Simulation summary

- V_O+F near the SiO2/4H-SiC polar-face interfaces, 5.0 Å into the amorphous SiO2 from interface 1, the Si face, (0001), of 4H-SiC against SiO2: HISS (remark: one site in one model; shallow levels aren't counted) stable charge with the Fermi level at the VBM of 4H-SiC 1 e, stable charge with the Fermi level at the CBM of 4H-SiC 0.00 e
- interstitial carbon near the 4H-SiC(0001)/Al2O3 interface, 4.4 Å into the amorphous Al2O3 from interface 2, the C face, (000-1), of 4H-SiC against Al2O3, bonded to 1 Al + 2 O at charge +2, bonded to 3 Al + 1 O at charge -2: TASK (remark: one site in one model; shallow levels aren't counted; includes a wider rearrangement of the stack; the defect moves or rebonds away from this site) stable charge with the Fermi level at the VBM of 4H-SiC 2 e, stable charge with the Fermi level at the CBM of 4H-SiC -2 e